Calculated properties

Q: What does non-spin-polarized r2SCAN+rVV10//rev-vdW-DF2 give for the reaction CH3CH2CH3* → CH3CH2CH2* + H* on β-Mo2N(001) (remark: the same calculation in rev-vdW-DF2 missed its lab check; these minima needn't be the lowest)?
A: The forward activation energy from the local minimum immediately preceding the transition state is 0.766 eV and the reverse barrier from the local minimum just after the transition state is 0.767 eV.

Q: What does non-spin-polarized r2SCAN+rVV10//rev-vdW-DF2 give for SiH2F dissociation into SiH2 and F on NiSi(111) (remark: the same calculation in rev-vdW-DF2 missed its lab check; these minima needn't be the lowest)?
A: The forward activation energy from the local minimum immediately preceding the transition state is 0.209 eV and the reverse barrier from the local minimum just after the transition state is 0.930 eV.